First-principles data

Calculations on the (001) surface of lanthanum diarsenide (LaAs2) in P2_1/c, No. 14 (film 5.1 angstroms in thickness) with HISS+SOC yield an ionization potential (IP) of 3.64 eV.

With DFT-r2SCAN, we obtain for a (11-20) film of KNaGe2As2 (about 8 Å thick, with In for the outermost Na) an ionization potential (IP) of 3.41 eV.